crystal  space group  system  theory  remark  result
MgSnO2  Aem2  -  LDA  doubtful  directionally averaged hole effective mass (harmonic mean) 1.286 m_0
Bi3SbSeTe5  Pm  -  PBE+D3(BJ)  doubtful: the gap is so narrow that the bands may be inverted  directionally averaged hole effective mass (harmonic mean) 0.085 m_0
PbF4 (lead(IV) fluoride)  I4/mmm  sheet, 3L  PBE+D3(BJ)  doubtful  directionally averaged hole effective mass (harmonic mean) 5.375 m_0
SnGeSi2O8  Imm2  -  r2SCAN  -  directionally averaged hole effective mass (harmonic mean) 1.354 m_0; largest normal-mode wavenumber at the simulation cell's Brillouin-zone center 914.5 cm^-1